Calculated properties

| formula | space group | functional | C44 [GPa] | C55 [GPa] | C66 [GPa] | C15 [GPa] | C25 [GPa] | C35 [GPa] |
|---|---|---|---|---|---|---|---|---|
| α-CoV2O6 | C2/m | r2SCAN+U | 53.0 | 49.6 | 53.5 | -21.9 | -48.6 | -51.6 |